| Crystal | Symmetry | System | Functional | Remark | Result | measured |
|---|---|---|---|---|---|---|
| CaCu3Ge2 | P6/mmm | - | r²SCAN | - | net moment 0.00 μB per atom | - |
| scandium nickel borocarbide (ScNi2B2C) | I4/mmm | - | r²SCAN | - | energy of formation -0.54 eV per atom | - |
| Sr2In2SnS7 | P21/m | - | r²SCAN+rVV10 | - | density 4.47 g/cm³; energy above competing phases 36 meV/atom; cohesive energy 4.13 eV/atom | - |
| AgCd2AlSe2S2 | Cm | - | r²SCAN+rVV10 | - | lattice thermal conductivity along a at 300 K by the Boltzmann equation in r2SCAN 0.66 W/(m K); lattice thermal conductivity along b at 300 K by the Boltzmann equation in r2SCAN 1.31 W/(m K); lattice thermal conductivity along c at 300 K by the Boltzmann equation in r2SCAN 0.81 W/(m K); free path beyond which half of the heat is carried at 300 K by the Boltzmann equation in r2SCAN 6.6 nm; mean lattice thermal conductivity with one isotope of each element at 300 K by the Boltzmann equation in r2SCAN 0.93 W/(m K); share of the heat-carrying phonons' scattering that is by four-phonon collisions at 300 K by the Boltzmann equation in r2SCAN 30.3 % | - |
| CaLaZn10 | P6/mmm | (20-23)-oriented surface | r²SCAN | - | surface energy 1.15 J/m² | - |
| RhAs2 | P21/c | - | HSE06 | - | calculated least direct gap 0.75 eV; calculated band gap with spin-orbit coupling 0.69 eV | optical gap 1.15 eV (300 K, direct) |
| NaCl-type scandium bismuthide | - | - | r²SCAN, from the optical spectrum | - | plasma energy of the free electrons 2.49 eV | - |
| titanium monoxide (TiO) | Fm-3m | (111)-oriented surface | PBEsol | perhaps lowered by a distortion | surface energy 1.07 J/m² | - |
| RuSn2 | I4/mcm | - | r²SCAN | - | bulk modulus 133 GPa | - |
| CuInAl4S8 | F-43m | - | r²SCAN | - | electronic permittivity by r2SCAN 6.35 | - |
| TlNbSe2 | P-6m2 | - | r²SCAN | - | net moment 0.00 μB per atom | - |
| CsKAg2Te2 | P-3m1 | temperature: 300, bands: hse06, carriers: holes, doping: 19 | phonons at Γ and the response to a field (r²SCAN+rVV10) | - | static permittivity, as AMSET was given it 9.2; polar phonon's effective energy 15 meV | - |
| HfSnO4 | P2/c | - | r²SCAN+rVV10 | - | electrons' distance to the next band at their edge 1.22 eV; holes' least distance to the next band, among the states near their edge 0.01 eV; hole mass in the lightest direction 2.49 mₑ; hole mass in the heaviest direction 3.48 mₑ; distance from the holes' edge to the other spin's 0.00 eV; holes' distance to the next band at their edge 0.24 eV | - |
| chalcopyrite BeSnP2 | - | - | Boltzmann equation in r²SCAN | - | share of the lattice thermal conductivity that is tunnelling between modes at 300 K by the Boltzmann equation in r2SCAN 0.39 %; ratio of the best direction's lattice thermal conductivity to the worst's at 300 K by the Boltzmann equation in r2SCAN 1.12; lattice thermal conductivity in its worst direction at 300 K by the Boltzmann equation in r2SCAN 33.06 W/(m K); mean width of the phonons, as a share of their frequency, at 300 K by the Boltzmann equation in r2SCAN 0.28 %; mean lattice thermal conductivity at 300 K by the Boltzmann equation in r2SCAN 35.65 W/(m K) | - |
| SrNi4O8 | R-3m | temperature: 300 | Boltzmann equation in PET-OMat, on a structure that the potential relaxed and DFT didn't | without scattering by spins | mean lattice thermal conductivity at 300 K by the Boltzmann equation in a learned potential 6.14 W/(m K); lattice thermal conductivity in its best direction at 300 K by the Boltzmann equation in a learned potential 7.30 W/(m K); lattice thermal conductivity in its worst direction at 300 K by the Boltzmann equation in a learned potential 3.82 W/(m K); ratio of the best direction's lattice thermal conductivity to the worst's at 300 K by the Boltzmann equation in a learned potential 1.91; mean lattice thermal conductivity with one isotope of each element at 300 K by the Boltzmann equation in a learned potential 6.23 W/(m K); lattice thermal conductivity along a at 300 K by the Boltzmann equation in a learned potential 7.30 W/(m K) | - |
| Ti2CuIn | I4/mmm | - | r²SCAN | - | largest atomic moment 0.90 μB; magnetisation 0.00 T; size of the spin polarisation at Fermi level 0.00 %; lead of parallel spins over the best other order -17 meV per magnetic atom | - |